| formula | symmetry | case | functional | remark | result |
|---|---|---|---|---|---|
| CuNi3Co3 | R3m | Fe on the Co site (FeCo) (next to 9 Co and 3 Cu), 8.33% Fe | DFT-r2SCAN | - | D(E) averaged from about 0.4 eV below to about 0.4 eV above E_F 0.916 states/eV per atom; electron spin polarization in an energy window around E_F -69.28 %; total spin moment m_s of the cell 29.99 Bohr magnetons; largest local spin magnetic moment μ_spin 2.824 Bohr magnetons |
| SrPt3 | R-3m | neutral Pt vacancy (site 3 of 3), 36-atom cell | DFT-HSE06 | - | D(E) averaged from about 0.4 eV below to about 0.4 eV above E_F 0.428 states/eV per atom |
| NiRu2B2 | P4/mbm | - | rev-vdW-DF2 | - | D(E) averaged from about 0.4 eV below to about 0.4 eV above E_F 0.651 states/eV per atom |
| Ga3Ir4Mn | I4/mmm | - | DFT-r2SCAN | - | D(E) averaged from about 0.4 eV below to about 0.4 eV above E_F 0.222 states/eV per atom; electron spin polarization in an energy window around E_F 49.44 %; largest local spin magnetic moment μ_spin 3.950 Bohr magnetons |
| Bi2AuZr6 | P31m | Nb on the Zr site (NbZr) (11-fold site), 1 in 18 | DFT-HSE06 | - | D(E) averaged from about 0.4 eV below to about 0.4 eV above E_F 0.492 states/eV per atom |
| FeMg2O4 | I41/amd | - | LDA+U | - | D(E) averaged from about 0.4 eV below to about 0.4 eV above E_F 0.460 states/eV per atom; electron spin polarization in an energy window around E_F 96.23 %; largest local spin magnetic moment μ_spin 3.963 Bohr magnetons |
| Ti5Fe4Ga | P4/mmm | - | DFT (LDA) | - | D(E) averaged from about 0.4 eV below to about 0.4 eV above E_F 0.724 states/eV per atom |
| spinel Ni2MnO4 | - | - | DFT-PBEsol | doubtful: two programs disagree under PBEsol | D(E) averaged from about 0.4 eV below to about 0.4 eV above E_F 0.790 states/eV per atom; largest local spin magnetic moment μ_spin 0.000 Bohr magnetons |
| WPuC2 | Pnma | - | DFT-r2SCAN | - | D(E) averaged from about 0.4 eV below to about 0.4 eV above E_F 0.624 states/eV per atom; largest local spin magnetic moment μ_spin 4.452 Bohr magnetons |
| Co6Cu | C2/m | Ga substituting for Co (next to 10 Co and 2 Cu), 1 in 30 | DFT-r2SCAN | - | D(E) averaged from about 0.4 eV below to about 0.4 eV above E_F 0.741 states/eV per atom; electron spin polarization in an energy window around E_F -63.68 %; total spin moment m_s of the cell 52.9 Bohr magnetons; largest local spin magnetic moment μ_spin 1.947 Bohr magnetons |
| Ga2In5Sb7 | F222 | Cd on the In site (CdIn) (site 2 of 3), 10% Cd | DFT-PBEsol | doubtful: the cells may differ in a second way, such as a distortion that only some of them made, so their differences needn't come from the stated change | D(E) averaged from about 0.4 eV below to about 0.4 eV above E_F 0.426 states/eV per atom |
| Ti3Sn | Pm-3m | - | r2SCAN+SOC | - | D(E) averaged from about 0.4 eV below to about 0.4 eV above E_F 1.345 states/eV per atom |
| Zn3AuIr2 | Cmmm | - | DFT-r2SCAN | - | D(E) averaged from about 0.4 eV below to about 0.4 eV above E_F 0.210 states/eV per atom |
| CaC6 | R-3m | - | r2SCAN+rVV10 | - | D(E) averaged from about 0.4 eV below to about 0.4 eV above E_F 0.185 states/eV per atom |
| α-Cr2Ti | - | - | LAK | - | D(E) averaged from about 0.4 eV below to about 0.4 eV above E_F 0.558 states/eV per atom |
| Cu6Ag | I4/mmm | Zn on the Ag site (ZnAg), 1 in 5 | DFT-HSE06 | - | D(E) averaged from about 0.4 eV below to about 0.4 eV above E_F 0.234 states/eV per atom |
| Sn2In7Ag3 | P3m1 | neutral Sn-on-In antisite defect (SnIn) (site 2 of 7), 36-atom cell | DFT (LDA) | - | D(E) averaged from about 0.4 eV below to about 0.4 eV above E_F 0.394 states/eV per atom |
| Al6Ni2CoRu3 | I4/mmm | neutral Co-on-Ru antisite defect (CoRu) (site 2 of 2), 24-atom cell | DFT-PBEsol | - | D(E) averaged from about 0.4 eV below to about 0.4 eV above E_F 0.335 states/eV per atom |
| Mn3CrS6 | R-3 | Zn on the Mn site (ZnMn) (site 2 of 2), 1 in 9 | DFT-r2SCAN | - | D(E) averaged from about 0.4 eV below to about 0.4 eV above E_F 0.344 states/eV per atom; electron spin polarization in an energy window around E_F 94.11 %; total spin moment m_s of the cell 22 Bohr magnetons; largest local spin magnetic moment μ_spin 4.153 Bohr magnetons |
| CaSn2Sb | P4/mmm | neutral Sn vacancy, 32-atom cell | r2SCAN+SOC | - | D(E) averaged from about 0.4 eV below to about 0.4 eV above E_F 0.467 states/eV per atom |
| Nb3Si2 | P4/mbm | Ge on the Si site (GeSi), 1 in 12 | DFT-HSE06 | - | D(E) averaged from about 0.4 eV below to about 0.4 eV above E_F 0.440 states/eV per atom |
| Co4Fe3 | R3m | neutral vacant Co site (VCo) (next to 2 Co and 6 Fe), 28-atom cell | SOGGA | - | D(E) averaged from about 0.4 eV below to about 0.4 eV above E_F 1.046 states/eV per atom; electron spin polarization in an energy window around E_F -61.48 %; total spin moment m_s of the cell 56.97 Bohr magnetons; largest local spin magnetic moment μ_spin 2.672 Bohr magnetons |
| Ti8C5 | R-3m | Zn on the Ti site (ZnTi) (3-fold site), 1 in 16 | DFT-PBEsol | - | D(E) averaged from about 0.4 eV below to about 0.4 eV above E_F 0.519 states/eV per atom |
| Rh6VTa | P4/mmm | - | DFT-HSE06 | - | D(E) averaged from about 0.4 eV below to about 0.4 eV above E_F 0.389 states/eV per atom |
| Hf6CN5 | R-3 | As on the N site (AsN) (site 1 of 3), 1 in 20 | DFT-r2SCAN | - | D(E) averaged from about 0.4 eV below to about 0.4 eV above E_F 0.208 states/eV per atom |
| InZr4MgC2 | P-6m2 | neutral Mg-on-Zr antisite defect (MgZr) (site 2 of 2), 32-atom cell | MVS | - | D(E) averaged from about 0.4 eV below to about 0.4 eV above E_F 0.458 states/eV per atom |
| La4SbSe3 | Pmmm | - | DFT-HSE06 | - | D(E) averaged from about 0.4 eV below to about 0.4 eV above E_F 0.458 states/eV per atom |
| Ga3Au4Ba2Sb | C222 | - | DFT-PBEsol | - | D(E) averaged from about 0.4 eV below to about 0.4 eV above E_F 0.496 states/eV per atom |
| AlCu4Y2Ge3 | P-4m2 | Zn on the Al site (ZnAl), 1 in 4 | DFT-r2SCAN | - | D(E) averaged from about 0.4 eV below to about 0.4 eV above E_F 0.315 states/eV per atom |
| Ni4Pt3Ge4 | P3m1 | neutral vacant Pt site (VPt) (14-fold site), 33-atom cell | DFT-HSE06 | - | D(E) averaged from about 0.4 eV below to about 0.4 eV above E_F 0.318 states/eV per atom |
| AlY2LaC | P4/mmm | - | r2SCAN+SOC | - | D(E) averaged from about 0.4 eV below to about 0.4 eV above E_F 0.466 states/eV per atom |
| PtPdGe | P63mc | neutral vacant Pd site (VPd), 36-atom cell | DFT-HSE06 | - | D(E) averaged from about 0.4 eV below to about 0.4 eV above E_F 0.265 states/eV per atom |